Computed values

With DFT-r2SCAN, we obtain for NaAmO2 [I41/amd, no. 141] a resistivity times mean free path along worst axis of 88.1 ×10⁻¹⁶ Ω m² and a spin polarisation of current of 100 %.